reaction Ir(MeCp)(chd)* + O* → Ir(chd)* + cyclo[C(CH3)(O)CHCHCHCH]* on Ir(211), chd: 1,3-cyclohexadiene / harmonic transition-state theory on rev-vdW-DF2 (remark: this method missed its lab check on barriers; an adsorbate's ring lies on the surface, and has nearly left its metal; the saddle is only one stage's, and another may be higher; a much lower path may exist; DFT didn't follow the whole path) / log10 of the forward rate constant in s⁻¹ at 200 °C, per site at unit coverages -28.1 / log10 of the forward rate constant in s⁻¹ at 300 °C, per site at unit coverages -20.8 / log10 of the forward rate constant in s⁻¹ at 400 °C, per site at unit coverages -15.6
reaction Rh(Cp)* + H* → Rh* + CpH* on Rh(211) / harmonic transition-state theory on optB88-vdW//rev-vdW-DF2 (remark: the same calculation in rev-vdW-DF2 missed its lab check on barriers; an adsorbate's ring lies on the surface, and has nearly left its metal; only an estimate, as no saddle converged) / log10 of the forward rate constant in s⁻¹ at 200 °C, per site at unit coverages 3.4 / log10 of the forward rate constant in s⁻¹ at 300 °C, per site at unit coverages 5.0 / log10 of the forward rate constant in s⁻¹ at 400 °C, per site at unit coverages 6.2
CH3CH2I* → CH2CH2I* + H* on Mo(110) already carrying 10.7 × 10¹⁴ O adatoms/cm², surface cell area 1.12 nm² / harmonic transition-state theory on optB88-vdW//rev-vdW-DF2 (remark: the same calculation in rev-vdW-DF2 missed its lab check on clean surfaces' barriers; the layer has a lower arrangement that the search missed; the barrier may be too high, as the path starts above the reactants' lowest state; the layer rearranges into a higher form than its reference, and a lower one may exist; further bonds break past the saddle) / log10 k_fwd (s⁻¹) at 200 °C -0.3 / log10 k_fwd (s⁻¹) at 300 °C 1.8 / log10 k_fwd (s⁻¹) at 400 °C 3.2